r2SCAN meta-GGA run on MgInGaO4 (space group #160) finished: pressure coefficient of the band gap dE_g/dP = 38.0 meV/GPa, calculated volumetric deformation potential of the energy gap = -6.41 eV, calculated dE_g^dir/d ln V = -6.64 eV, hydrostatic bulk modulus = 169 GPa
r2SCAN+U run on MgZnCoF6 (space group #163) finished: pressure coefficient of the band gap dE_g/dP = -7.0 meV/GPa, calculated volumetric deformation potential of the energy gap = 0.73 eV, calculated dE_g^dir/d ln V = 0.81 eV, volume scaling exponent of the magnetic moment = -0.01, hydrostatic bulk modulus = 103 GPa